First-principles data

Al<sub>4</sub>Ta<sub>3</sub>NbO<sub>16</sub> [#5] by DFT-r2SCAN → mean Al-site bond distance (CN = 6) 1.931 Å